DFT results

PET-OMAD-S (machine-learned potential) run on cubic intermetallic V3Ag [#221] finished: lowest optical phonon at the zone centre (negative if imaginary) = 132.2 cm⁻¹
SevenNet-0 (machine-learned potential) run on trigonal thallium lithium titanium chloride (Tl2LiTiCl6) [#164] finished: lowest optical phonon at the zone centre (negative if imaginary) = 22.31 cm⁻¹
r2SCAN meta-GGA run on monoclinic intermetallic PtAu3Pd3Al [#15] finished: lowest optical phonon at the zone centre (negative if imaginary) = 29.18 cm⁻¹
DFT (PBEsol) run on trigonal copper platinum fluoride (CuPtF6) [#163] finished: lowest optical phonon at the zone centre (negative if imaginary) = -60.01 cm⁻¹
PET-OMat-S (machine-learned potential) run on hexagonal Zr4SnC2Sb [#187] finished: lowest optical phonon at the zone centre (negative if imaginary) = 68.88 cm⁻¹
DFT (PBEsol) run on orthorhombic intermetallic FeMn2PtNi4 [#47] (remark: not the ground state; doubtful: it relaxed to a cell whose proportions differ from the given one's by over 8%) finished: lowest optical phonon at the zone centre (negative if imaginary) = 125.0 cm⁻¹
PET-OMat-S (machine-learned potential) run on rhombohedral manganese cobalt aluminum germanide (Mn2Co4AlGe) [#166] finished: lowest optical phonon at the zone centre (negative if imaginary) = 152.8 cm⁻¹
PET-OMat-S (machine-learned potential) run on tetragonal intermetallic Cu4PtAl5 [#123] finished: lowest optical phonon at the zone centre (negative if imaginary) = 60.11 cm⁻¹
SevenNet-l3i5+D3(BJ) (machine-learned potential) run on triclinic BiAs7O12 [#1] finished: lowest optical phonon at the zone centre (negative if imaginary) = 44.77 cm⁻¹
PET-MAD-S 1.6 (machine-learned potential) run on tetragonal Pb4GeSe5 [#79] finished: lowest optical phonon at the zone centre (negative if imaginary) = -45.68 cm⁻¹
SevenNet-0 (machine-learned potential) run on trigonal PbHg2SeTe2 [#156] finished: lowest optical phonon at the zone centre (negative if imaginary) = 14.61 cm⁻¹
PET-OMat-S (machine-learned potential) run on cubic intermetallic ScPtCuTl [#216] finished: lowest optical phonon at the zone centre (negative if imaginary) = 61.17 cm⁻¹
DFT (PBEsol) run on SnSi7 [P-4m2] finished: lowest optical phonon at the zone centre (negative if imaginary) = 74.57 cm⁻¹
EAM (force field) run on tetragonal intermetallic Pd6NiAg [#123] finished: lowest optical phonon at the zone centre (negative if imaginary) = 93.14 cm⁻¹
rVV10 run on monoclinic C4H6N2Se3 [#14] finished: lowest optical phonon at the zone centre (negative if imaginary) = 13.29 cm⁻¹
DFT (PBEsol) run on Sc2Co3Fe [P63/mmc] finished: lowest optical phonon at the zone centre (negative if imaginary) = 110.2 cm⁻¹
DFT (PBEsol) run on hexagonal intermetallic IrCo6Pt [#187] finished: lowest optical phonon at the zone centre (negative if imaginary) = 94.23 cm⁻¹
DFT (PBEsol) run on cubic intermetallic TiCoCuAl [#216] finished: lowest optical phonon at the zone centre (negative if imaginary) = 128.1 cm⁻¹
DFT (PBEsol) run on cubic scandium fluoride, under uniaxial strain of -3% in the [110] direction finished: lowest optical phonon at the zone centre (negative if imaginary) = 103.7 cm⁻¹, mean electronic relative permittivity = 2.257, long-wavelength refractive index (mean over directions) = 1.502 [observed: unstrained ScF3 (Pm-3m): refractive index 1.401 (at 589 nm)]
HSE06 hybrid DFT run on trigonal intermetallic Pt2Tl3 [#164] finished: lowest optical phonon at the zone centre (negative if imaginary) = 55.66 cm⁻¹
PET-MAD-S 1.6 (machine-learned potential) run on rhombohedral rubidium copper fluoride (RbCuF6) [#166] finished: lowest optical phonon at the zone centre (negative if imaginary) = -74.16 cm⁻¹
PET-MAD-S 1.6 (machine-learned potential) run on LaGa2 [P6/mmm], -1.2% biaxial strain in the (11-20) plane finished: lowest optical phonon at the zone centre (negative if imaginary) = -60.71 cm⁻¹
PET-OMat-S (machine-learned potential) run on trigonal TaCr2CN2 [#156] finished: lowest optical phonon at the zone centre (negative if imaginary) = 168.3 cm⁻¹
EAM (force field) run on Co4AgPd [P4/mmm] finished: lowest optical phonon at the zone centre (negative if imaginary) = 79.35 cm⁻¹
PET-OMat-S (machine-learned potential) run on hexagonal copper cobalt germanide (CuCoGe) [#189] finished: lowest optical phonon at the zone centre (negative if imaginary) = 119.0 cm⁻¹
MACE-MPA-0 (machine-learned potential) run on tetragonal lead platinum oxide (PbPtO4) [#109] finished: lowest optical phonon at the zone centre (negative if imaginary) = -29.85 cm⁻¹
SevenNet-0 (machine-learned potential) run on monoclinic intermetallic AgCu4NiSn2 [#6] finished: lowest optical phonon at the zone centre (negative if imaginary) = 43.86 cm⁻¹
HSE06+D3(BJ) run on triclinic C16H10O4S10 [#2], external pressure of 1 GPa (remark: doubtful: the cell isn't fully relaxed) finished: lowest optical phonon at the zone centre (negative if imaginary) = 33.31 cm⁻¹
PET-MAD-S 1.6 (machine-learned potential) run on cubic Sr6SnSiNF [#216] finished: lowest optical phonon at the zone centre (negative if imaginary) = -44.72 cm⁻¹
r2SCAN meta-GGA run on MnCo3Te2Se2 [Cmm2] (remark: doubtful) finished: lowest optical phonon at the zone centre (negative if imaginary) = -70.91 cm⁻¹
MACE-MPA-0 (machine-learned potential) run on AgIn3Sb2Se2 [P-4m2] finished: lowest optical phonon at the zone centre (negative if imaginary) = 30.72 cm⁻¹
MACE-MPA-0 (machine-learned potential) run on ZrTa3Si2 [Fmm2] finished: lowest optical phonon at the zone centre (negative if imaginary) = 79.64 cm⁻¹